Task: estimate the DFT (PBEsol) result for LiS3Ta [R3c].
Answer: energy of formation -1.01 eV/atom

Task: estimate the DFT (PBEsol) result for HgSe2Te4Zn5 [P3m1].
Answer: energy of formation -0.40 eV/atom

Q: What does HSE06+D3(BJ) give for ordered Ti0.25Zr0.75S0.25Se1.75 [P3m1]?
A: The energy of formation is -1.51 eV/atom.

Q: What does PET-OMAD-S (machine-learned potential) give for AuCu2Hf3In3Pd3 [Imm2]?
A: The energy of formation is -0.50 eV/atom.